DFT results

1. ErHg3 [No. 194], (11-20) face: DFT (r2SCAN) (remark: perhaps lowered by a distortion) surface formation energy 0.72 J m-2
2. half-Heusler ScNiSb [F-43m], (111) surface, no spin: DFT (r2SCAN) (remark: may be polar) surface formation energy 1.75 J m-2
3. S (sulfur) [No. 154], (21-30) face: r2SCAN+rVV10 surface formation energy 0.15 J m-2
4. GaAlF6 [C2/m], (100) surface: DFT (r2SCAN) surface formation energy 0.81 J m-2
5. Na3Au5S4 [No. 166], (10-11) face: DFT (r2SCAN) (remark: may be polar) surface formation energy 0.49 J m-2
6. TiNb2V2O6 [No. 63], (010) face: r2SCAN+U surface formation energy 1.79 J m-2
7. CsNaY3(O2)F9 [No. 38], (010) face: r2SCAN+rVV10 surface formation energy 0.76 J m-2
8. MgZr2O5 [No. 63], (110) face: DFT (r2SCAN) surface formation energy 0.94 J m-2
9. RhPdBe2 [No. 225], (110) face: DFT (PBEsol) surface formation energy 2.47 J m-2
10. Ag2Zn2ThSiO4(AsO4)2 [No. 15], (110) face: DFT (r2SCAN) surface formation energy 0.53 J m-2
11. SmHgW2O8 [P-1], (001) surface, another cut: DFT (r2SCAN) surface formation energy 0.61 J m-2
12. Ta7MnFe8Sb7Te [F-43m], (331) surface: DFT (r2SCAN) surface formation energy 1.94 J m-2
13. PbBiFeTiO6 [R3], (02-21) surface: r2SCAN+U surface formation energy 0.80 J m-2
14. YZnGa [No. 186], (0001) face: DFT (r2SCAN) surface formation energy 1.43 J m-2
15. ZnAlP2N5 [No. 8], (011) face: DFT (r2SCAN) (remark: may be polar) surface formation energy 1.73 J m-2
16. Y4ZrRuRhN [No. 5], (110) face: DFT (r2SCAN) surface formation energy 1.31 J m-2
17. HfTa3N4 [No. 187], (21-30) face: DFT (r2SCAN) surface formation energy 2.79 J m-2
18. PdSeS [No. 9], (10-1) face: r2SCAN+rVV10 (remark: may be polar) surface formation energy 0.88 J m-2
19. Hg2As3P [No. 8], (100) face: DFT (r2SCAN) surface formation energy 0.13 J m-2
20. Sm4Ti3O12 [No. 148], (0001) face: DFT (r2SCAN) surface formation energy 1.08 J m-2
21. ScIr(BO3)2 [No. 148], (01-12) face: DFT (r2SCAN) surface formation energy 1.50 J m-2
22. Aurivillius-phase calcium bismuth titanate [No. 36], (011) face: DFT (r2SCAN) surface formation energy 0.89 J m-2
23. GeAs2Se4 [No. 166], (0001) face: r2SCAN+rVV10 surface formation energy 0.17 J m-2
24. Rb3Ge2Br7 [P21/c], (010) surface: r2SCAN+rVV10 surface formation energy 0.20 J m-2